Sr2Au4GeSb3 (P-4m2)
functional: r²SCAN+rVV10
bandgap calculated with spin–orbit coupling (SOC): 0.00 eV